Task: estimate the GGA-PBEsol result for a FeBaN₃(010) slab [C2/m] (4.4 Å film).
Answer: magnetic moment 0.0 μB per atom

Task: estimate the GGA-PBEsol result for a (110) film of NiFe (about 10 Å thick ({110} on the underlying cubic axes), with Mn for the outermost Fe).
Answer: magnetic moment 1.8 μB per atom

Q: What does GGA-PBEsol give for CuMgSiO₄ [Imma]?
A: The magnetic moment is 0.1 μB per atom.

Task: estimate the WC result for the (110) surface of Co4Pt5Zn [P4/mmm] (5.7 Å film).
Answer: magnetic moment 1.0 μB per atom

Q: What does LDA give for a (110) thin film of Al₂Co₃Mg (about 8 Å thick, with Tl for the outermost Al)?
A: The magnetic moment is 0.3 μB per atom.

Task: estimate the r²SCAN result for a (101̄0) thin film of AlPdGd (about 12 Å thick, with Lu for the outermost Gd).
Answer: magnetic moment 1.6 μB per atom

Q: What does LDA give for the (10-10) surface of MnCoGe [P63/mmc] (7.0 Å film)?
A: The magnetic moment is 1.0 μB per atom.

Task: estimate the LDA result for a two-dimensional crystal of MoNbS₃Se [Cm] (2 layers).
Answer: magnetic moment 0.0 μB per atom

Task: estimate the GGA-PBEsol result for a chromium aluminum carbide(112̄0) slab [R3m] (7.0 Å film).
Answer: magnetic moment 0.4 μB per atom

Task: estimate the HSE12s result for FeVSb [P6₃/mmc].
Answer: magnetic moment 1.6 μB per atom

Task: estimate the GGA-PBEsol result for Pt₇MnSi₂ [I4/mmm] (remark: not the ground state).
Answer: magnetic moment 0.4 μB per atom

Q: What does LDA give for a MnSe₂O₅(001) slab [C2/c] (12.7 Å film)?
A: The magnetic moment is 0.6 μB per atom.

Q: What does HSE give for a Ni₄PdPt₃(110) slab [P4mm] (9.5 Å film) (remark: doubtful: the cells may be in different spin or electronic states, so their differences needn't come from the stated change)?
A: The magnetic moment is 0.7 μB per atom.

Task: estimate the r²SCAN+rVV10 result for a Pt₃V(001) slab [P2₁/m] (8.9 Å film) (remark: doubtful).
Answer: magnetic moment 0.1 μB per atom

Task: estimate the HSE result for MnTl₂GeCl₆ [R3̄] (remark: not the ground state).
Answer: magnetic moment 0.5 μB per atom

Task: estimate the optPBE-vdW result for the (110) surface of GdRhSi [Pnma] (7.3 Å film).
Answer: magnetic moment 2.4 μB per atom

Task: estimate the LDA result for a nickel(111) slab (10.0 Å film).
Answer: magnetic moment 0.6 μB per atom

Task: estimate the HISS result for a PtCoSr₂O₆(100) slab [I4/m] (7.9 Å film).
Answer: magnetic moment 0.4 μB per atom

Q: What does optB86b-vdW give for a (110) film of MgNbCo2 (about 9 Å thick)?
A: The magnetic moment is 0.0 μB per atom.

Q: What does GGA-PBEsol give for corundum-type vanadium sesquioxide [R3̄c]?
A: The magnetic moment is 0.4 μB per atom.

Q: What does LDA give for a Pt₃Mn₂Ti(010) slab [Cmmm] (17.7 Å film) (remark: not the ground state)?
A: The magnetic moment is 1.2 μB per atom.

Q: What does HSEsol give for Ni₃PtCo₃ [P6₃/m]?
A: The magnetic moment is 1.3 μB per atom.

Q: What does GGA-PBEsol give for a CuPd₂Fe(100) slab [I4/mmm] (3.9 Å film)?
A: The magnetic moment is 1.0 μB per atom.

Q: What does TM give for Cr₂ScTe₄ [C2/m]?
A: The magnetic moment is 1.0 μB per atom.

Q: What does r²SCAN give for MnBa₂B₂O₆ [C2/m] (remark: not the ground state)?
A: The magnetic moment is 0.5 μB per atom.

Q: What does GGA-PBEsol give for a VMoW₂O₈(010) slab [Cmm2] (6.8 Å film)?
A: The magnetic moment is 0.1 μB per atom.

When Fe0.7Ni0.3 (alloy) is measured, the saturation moment per atom is 2.272 μB (2 K, mean moment, mainly bcc with minor fcc before annealing).
Task: estimate the HSE result for Ni₃Fe₇ [C2/m].
Answer: magnetic moment 2.2 μB per atom

Q: What does r²SCAN+rVV10 give for the (11-20) surface of CsFeGaF6 [P312] (8.1 Å film)?
A: The magnetic moment is 0.4 μB per atom.

Task: estimate the GGA-PBEsol result for the (10-11) surface of MnPt2Al4 [R-3m] (10.8 Å film).
Answer: magnetic moment 0.3 μB per atom

Task: estimate the GGA-PBEsol result for an AlCo₄Ti₅(110) slab [P4/mmm] (4.1 Å film).
Answer: magnetic moment 0.0 μB per atom

Q: What does PBEsol+U+SOC give for Cr₂AsPS₈ [Cm]?
A: The magnetic moment is 0.5 μB per atom.

Experimentally, SrRuO3 (orthorhombic) has a saturation moment per atom of 0.28 μB (low temperature).
Task: estimate the HISS result for cubic perovskite SRO.
Answer: magnetic moment 0.4 μB per atom